wurtzite gallium monoarsenide (space group P6$_3$mc, No. 186), biaxially strained by -1.5% in the (11$\bar{2}$0) plane; r2SCAN meta-GGA; strain perpendicular to the (11$\bar{2}$0) plane: 0.875 %
Al$_2$NP (space group P3m1, No. 156), biaxially strained by +0.8% in the (11$\bar{2}$0) plane; r2SCAN meta-GGA; strain perpendicular to the (11$\bar{2}$0) plane: -0.529 %
BaCaAg2As2 (space group P-3m1), +2% biaxial strain in the (11-20) plane; r2SCAN meta-GGA; strain perpendicular to the (11$\bar{2}$0) plane: -1.138 %
Zn2STe (space group P3m1), -2.4% biaxial strain in the (11-20) plane; HSE06 hybrid DFT; strain perpendicular to the (11$\bar{2}$0) plane: 2.075 %
delafossite YCuO$_2$ (space group R$\bar{3}$m, No. 166), biaxially strained by -1% in the (11$\bar{2}$0) plane; r2SCAN meta-GGA; strain perpendicular to the (11$\bar{2}$0) plane: 0.871 %
Sc$_2$N (space group P6$_3$mc, No. 186), biaxially strained by +3.6% in the (11$\bar{2}$0) plane; r2SCAN meta-GGA; strain perpendicular to the (11$\bar{2}$0) plane: -1.342 %
AgSnGaF6 (space group P312), -1% biaxial strain in the (11-20) plane; r2SCAN meta-GGA; strain perpendicular to the (11$\bar{2}$0) plane: 2.013 %
Ba2Ga3Si (space group P6/mmm), -1% biaxial strain in the (11-20) plane; r2SCAN meta-GGA; strain perpendicular to the (11$\bar{2}$0) plane: 0.387 %
trigermanium tetranitride (space group P31c, No. 159), biaxially strained by +1.2% in the (11$\bar{2}$0) plane; r2SCAN meta-GGA; strain perpendicular to the (11$\bar{2}$0) plane: -0.852 %
RbPbTlBr$_6$ (space group P312, No. 149), biaxially strained by -0.75% in the (11$\bar{2}$0) plane; r2SCAN meta-GGA; strain perpendicular to the (11$\bar{2}$0) plane: 0.861 %
LaYCu2S4 (space group P-3m1), +1.5% biaxial strain in the (11-20) plane; r2SCAN meta-GGA; strain perpendicular to the (11$\bar{2}$0) plane: -1.637 %
Ga$_2$NAs (space group P3m1, No. 156), biaxially strained by +0.5% in the (11$\bar{2}$0) plane; r2SCAN meta-GGA; strain perpendicular to the (11$\bar{2}$0) plane: -0.577 %